Formula  System  Theory  Remark  Result
gas-phase reaction between WOF4 and HF yielding the addition product W(OH)F5  -  ωB97X-D3(BJ) (ωB97X-V for some structures)  -  entropy of activation at 298 K and 1 bar (singlet pathway, from separated reactants) -140.1 J/(mol K); zero-point vibrational energy contribution to the enthalpy of activation from separated reactants along the singlet path 0.2 kJ/mol
gas-phase oxygen transfer Ir(Me-amd)(CO)2 + N2O → IrO(Me-amd)(CO)2 + N2  Me-amd: N,N'-dimethylacetamidinate  ωB97X-D3(BJ)  spin-contaminated  entropy of activation at 298 K and 1 bar (singlet pathway, from separated reactants) -151.6 J/(mol K); zero-point vibrational energy contribution to the enthalpy of activation from separated reactants along the singlet path -7.1 kJ/mol
the gas-phase silylation Mo(CH2CHCH2)4 + Si2H6 → Mo(CH2CHCH2)3(SiH3) + SiH3CH2CHCH2  -  ωB97X-D3(BJ)  -  entropy of activation at 298 K and 1 bar (singlet pathway, from separated reactants) -166.5 J/(mol K); zero-point vibrational energy contribution to the enthalpy of activation from separated reactants along the singlet path 11.6 kJ/mol
gas-phase oxygen transfer Rh(Me-amd)(CO)2 + N2O → RhO(Me-amd)(CO)2 + N2  Me-amd: N,N'-dimethylacetamidinate  ωB97X-D3(BJ)  -  entropy of activation at 298 K and 1 bar (singlet pathway, from separated reactants) -131.4 J/(mol K); zero-point vibrational energy contribution to the enthalpy of activation from separated reactants along the singlet path -7.7 kJ/mol
the gas-phase protolysis MoOCl3 + N2H4 → MoO(NH2NH)Cl2 + HCl  -  ωB97X-D3(BJ)  -  entropy of activation at 298 K with respect to the free reactants (doublet channel, 1 bar standard state) -187.3 J/(mol K); vibrational zero-point component of Δ‡H on the doublet PES referenced to the separated reactants -2.6 kJ/mol
gas-phase ligand exchange PtH2(MeCp)(CH3) + SiH4 → PtH3(MeCp) + SiH3CH3  -  ωB97X-D3(BJ)  -  entropy of activation at 298 K and 1 bar (singlet pathway, from separated reactants) -150.5 J/(mol K); zero-point vibrational energy contribution to the enthalpy of activation from separated reactants along the singlet path 3.1 kJ/mol
metathesis reaction SnCl2 + GeH4 → SnHCl + GeH3Cl in the gas phase  -  ωB97X-D3(BJ)  -  entropy of activation at 298 K and 1 bar (singlet pathway, from separated reactants) -142.9 J/(mol K); zero-point vibrational energy contribution to the enthalpy of activation from separated reactants along the singlet path 3.4 kJ/mol
the gas-phase abstraction Ta(N(CH3)2)5 + H → Ta(CH3NCH2)(N(CH3)2)4 + H2  -  ωB97X-D3(BJ)  -  entropy of activation at 298 K with respect to the free reactants (doublet channel, 1 bar standard state) -89.6 J/(mol K); vibrational zero-point component of Δ‡H on the doublet PES referenced to the separated reactants -5.8 kJ/mol
metathesis reaction NbF5 + GeH4 → NbHF4 + GeH3F in the gas phase  -  ωB97X-D3(BJ)  -  entropy of activation at 298 K and 1 bar (singlet pathway, from separated reactants) -132.3 J/(mol K); zero-point vibrational energy contribution to the enthalpy of activation from separated reactants along the singlet path 6.1 kJ/mol
the gas-phase reaction Hf(N(CH3)2)3Cp + cyclo[CH2SiH2CH2SiH2] → Hf(CH2SiH2CH2SiH2(cyclo[CHCHCHCHCH]))(N(CH3)2)3  second reactant: a molecular model of a carbosilane ring of two Si; surface modeled: a low-k organosilicate  ωB97X-D3(BJ)  another of the model's groups binds in the highest saddle, which may lie too low  entropy of activation at 298 K and 1 bar (singlet pathway, from separated reactants) -196.2 J/(mol K); zero-point vibrational energy contribution to the enthalpy of activation from separated reactants along the singlet path 6.3 kJ/mol
gas-phase reaction between WO2Cl2 and SiCl3 yielding WO2Cl and SiCl4 by abstraction  -  ωB97X-D3(BJ)  -  entropy of activation at 298 K with respect to the free reactants (doublet channel, 1 bar standard state) -180.2 J/(mol K); vibrational zero-point component of Δ‡H on the doublet PES referenced to the separated reactants 2.7 kJ/mol
gas-phase abstraction step Cu(iPr-AMD) + NH2 → Cu(CH3CH(CH2)NC(CH3)NCH(CH3)CH3) + NH3  iPr-amd: N,N'-diisopropylacetamidinate  ωB97X-D3(BJ)  -  entropy of activation at 298 K with respect to the free reactants (doublet channel, 1 bar standard state) -162.4 J/(mol K); vibrational zero-point component of Δ‡H on the doublet PES referenced to the separated reactants 0.6 kJ/mol
gas-phase oxidative addition Ru(tmm)(CO)2 + H2S → RuH(tmm)(SH)(CO)2  tmm: trimethylenemethane  ωB97X-D3(BJ)  -  activation entropy ΔS‡ at 298 K and 1 bar (triplet pathway, relative to isolated reactants) -130.7 J/(mol K); zero-point energy contribution to the activation enthalpy relative to the separated reactants on the triplet pathway -9.4 kJ/mol
the gas-phase abstraction SnCl2 + SiCl3 → SnCl + SiCl4  -  ωB97X-D3(BJ)  -  entropy of activation at 298 K with respect to the free reactants (doublet channel, 1 bar standard state) -177.2 J/(mol K); vibrational zero-point component of Δ‡H on the doublet PES referenced to the separated reactants 3.0 kJ/mol
the gas-phase abstraction Rh(cod)Cp + F → Rh(cyclo[CH2CH2CHCHCH2CHCHCH])Cp + HF  cod: 1,5-cyclooctadiene  ωB97X-D3(BJ)  -  entropy of activation at 298 K with respect to the free reactants (doublet channel, 1 bar standard state) -121.2 J/(mol K); vibrational zero-point component of Δ‡H on the doublet PES referenced to the separated reactants -12.3 kJ/mol
gas-phase ligand exchange (hfac)Rh(CO)2 + HCl → RhCl(CO)2 + hfacH  Hhfac: hexafluoroacetylacetone (enol), hfac: hexafluoroacetylacetonate  ωB97X-D3(BJ)  -  entropy of activation at 298 K and 1 bar (singlet pathway, from separated reactants) -130.3 J/(mol K); zero-point vibrational energy contribution to the enthalpy of activation from separated reactants along the singlet path 0.9 kJ/mol